Compound & Space group & System & Theory & Remark & Surface energy per unit area [J/m^2] & measured \\
\hline
GaIn3Te2Se2 & C2 & (100) slab, 8.1-Å-thick slab & GGA-PBEsol & doubtful: the cells may differ in a second way, such as a distortion that only some of them made, so their differences needn't come from the stated change & 0.16 & - \\
WGeSi & Cmmm & (100) slab, 4.7-Å-thick slab & vdW-DF2 & doubtful: it includes the strain energy of another functional's geometry & 1.06 & - \\
GaInAs2 & P3m1 & (11-20) slab, 8.3-Å-thick slab & PET-OMAD-S (machine-learned potential) & - & 0.47 & - \\
CdMnS2 & R3m & (11-20) surface, 4.1 Å film & GGA-PBEsol & not the ground state; doubtful: it includes the strain energy of another functional's geometry & 0.41 & - \\
Ge5S2Te3 & Cm & (010) surface, 4.0 Å film & GGA-PBE & doubtful: it includes the strain energy of another functional's geometry & 0.09 & - \\
TiW & Cmmm & (010) surface, 9.0 Å film & r²SCAN & - & 2.62 & - \\
chalcopyrite GaInP2 & - & (110) slab, 4.0-Å-thick slab & PET-OMat-S (machine-learned potential) & - & 0.52 & - \\
AuNi & R-3m & (10-10) slab, 6.5-Å-thick slab & EAM (force field) & - & 1.27 & - \\
TiNbO4 & Cmmm & (100) surface, 13.2 Å film & GGA-PBE & - & 0.60 & - \\
Cd2ZnSeTe2 & Imm2 & (010) surface, 6.5 Å film & LDA & - & 0.42 & - \\
PtRu2 & Immm & (001) slab, 4.1-Å-thick slab & r²SCAN+D3(BJ)-ATM & doubtful: it includes the strain energy of another functional's geometry & 3.40 & - \\
face-centered cubic silver & - & (001) slab, 12.0-Å-thick slab & GGA-PBE & doubtful: it includes the strain energy of another functional's geometry & 0.75 & Ag (Fm-3m): mean surface energy 1.14 J/m² \\
Au3Cu & Pm-3m & (111) slab, 4.6-Å-thick slab & GGA-PBEsol & - & 1.04 & - \\
CoRu & R-3m & (11-20) surface, 9.0 Å film & r²SCAN & doubtful: it includes the strain energy of another functional's geometry & 2.50 & - \\
CoCuGaAs & Pmn21 & (010) surface, 11.5 Å film & GGA-PBEsol & doubtful: it includes the strain energy of another functional's geometry & 1.78 & - \\
CuCo2 & P2/m & (001) slab, 18.2-Å-thick slab & GGA-PBEsol & - & 1.99 & - \\
wurtzite zinc oxide & P63mc & (10-10) slab, 5.6-Å-thick slab & GGA-PBE & doubtful: it includes the strain energy of another functional's geometry & 0.83 & - \\
Li2SbNbO6 & Amm2 & (010) slab, 13.3-Å-thick slab & MACE-MPA-0 (machine-learned potential) & - & 0.18 & - \\
titanium monosilicide & Cmmm & (100) slab, 10.9-Å-thick slab & LDA (VWN) & doubtful: it includes the strain energy of another functional's geometry & 2.02 & - \\
titanium aluminide & P-6m2 & (11-20) slab, 5.8-Å-thick slab & PET-OMat-S (machine-learned potential) & - & 1.44 & - \\
hexagonal WO3 & P6/mmm & (11-20) surface, 12.4 Å film & GGA-PBE & - & 1.16 & - \\
InAuTe2 & P3m1 & (11-20) slab, 4.6-Å-thick slab & GGA-PBE & - & 0.09 & - \\
TaNbAl6 & C2/m & (010) surface, 7.7 Å film & GGA-PBE & - & 2.00 & - \\
GaB2N3 & Imm2 & (100) slab, 8.2-Å-thick slab & rSCAN & doubtful: it includes the strain energy of another functional's geometry & 1.63 & - \\
PbSnSeTe & P4/nmm & (100) slab, 6.6-Å-thick slab & MACE-MPA-0 (machine-learned potential) & - & 0.32 & - \\
Si2CGe & P3m1 & (11-20) surface, 5.2 Å film & GGA-PBE & - & 0.55 & - \\
Cu3Co & Pm-3m & (111) slab, 4.1-Å-thick slab & SevenNet-0 (machine-learned potential) & - & 1.46 & - \\
Al3Zn2 & Immm & (001) slab, 7.1-Å-thick slab & GGA-PBEsol & - & 1.06 & - \\
rock salt cesium fluoride & Fm-3m & (110) slab, 17.1-Å-thick slab & PET-MAD-S 1.6 (machine-learned potential) & - & 0.31 & - \\
PbBaSO6 & F-43m & (110) slab, 5.9-Å-thick slab & GGA-PBE & doubtful: the cells may differ in a second way, such as a distortion that only some of them made, so their differences needn't come from the stated change & 0.13 & - \\
Mo2WTa & Fm-3m & (110) slab, 6.7-Å-thick slab & GGA-PBEsol & - & 3.35 & - \\
hcp osmium & - & (10-10) slab, 7.1-Å-thick slab & rev-vdW-DF2 & doubtful: it includes the strain energy of another functional's geometry & 3.99 & - \\